P on the Te site (site 3 of 8) in monoclinic ZrMo3Te8 (Pm, no. 6) (1 out of 16) was studied in r²SCAN+D3(BJ), where its density of states N(E) averaged over approximately EF ± 0.4 eV equals 0.503 states/eV per atom.
Within r²SCAN+D3(BJ), zinc-blende CuCl(110) (d_slab = 3.8 Å) is found to have a CBM depth below vacuum of 3.02 eV.
Within DFT (PBEsol), P on the S site in rhombohedral Cd2SSe (R3m, no. 160) (1 out of 7) (remark: doubtful: the moment doesn't fit the electron count, so bands are partly filled on this k-mesh) is found to have a theoretical largest energy gap near the Fermi level of 0.611 eV and a theoretical occupied-unoccupied gap of 0.000 eV.
The (11-20) surface of wurtzite MgTe (P63mc) (6.8 Å film) was studied in DFT (PBEsol), where its theoretical electronic band gap equals 2.67 eV. In the lab, bulk MgTe (β, wurtzite, P63mc) shows a band gap of 3.49 eV (direct).
Within DFT (PBE), Bi on the Mn site in monoclinic K2MnTe2 (C2/c, no. 15) (1 out of 6) is found to have a unit-cell edge length a of 10.34 Å, a length of lattice vector b of 14.37 Å, a unit cell dimension c of 7.294 Å, a mean distance between the dopant and its 4 nearest neighbours of 3.165 Å and an atomic volume change ΔΩ/Ω0 of 3.650 %.
A neutral Ca-on-Sb antisite defect (site 1 of 4) in monoclinic BaCaSb4 (Pm, no. 6) (supercell size: 24 atoms, reference: pure elements) was studied in PET-OMat-S (machine-learned potential), where its ΔEf equals -0.17 eV.
Within DFT (PBEsol), monoclinic Ge3Si3N8 (Pm, no. 6) is found to have a V/N of 11.4 Å^3/atom.
Within PET-OMAD-S (machine-learned potential), rhombohedral Mo2N(11-20) (R-3m, no. 166) (d_slab = 7.3 Å) is found to have a surface formation energy of 3.27 J/m2.
Heusler TiCo2Sn(110) (Fm-3m, no. 225) (d_slab = 8.6 Å) was studied in DFT (PBE), where its work function φ equals 4.24 eV.
rhombohedral Hg2PBr(11-20) (R3m, no. 160) (d_slab = 8.7 Å) was studied in PET-OMat-S (machine-learned potential), where its surface formation energy equals 0.02 J/m2.
Within DFT-LDA, monoclinic SnGe3Se2Te2(010) (Cm, no. 8) (d_slab = 8.2 Å) is found to have a CBM depth below vacuum of 4.21 eV.
The (001) surface of altaite (PbTe) (d_slab = 13.1 Å) was studied in PET-OMat-S (machine-learned potential), where its surface formation energy equals 0.10 J/m2.